DFT results

clean silicon (100) surface with p(2×2) dimer buckling, band of the rock of CH3 bonded to Si (mixed with the antisymmetric Si-C stretch of CH3 bonded to Si; the 3rd highest in wavenumber of 3 such; 2 modes per cell) at the reacting site after the step SiMe3(NMe2) → SiMe3* + NMe2*, cell covering 1.2 square nanometres | GGA-PBEsol (remark: not checked against measurements; the product may have lower forms; rough, from few k-points) | infrared intensity (per cell, summed over both in-plane directions): 17 km/mol